crystal & symmetry & theory & result \\
\hline
Au3In3Ni4 & P2/m, no. 10 & r²SCAN & bulk elastic modulus 129 GPa \\
FeRhTaTi & F-43m, no. 216 & r²SCAN & Debye temperature from elastic constants 334.1 K \\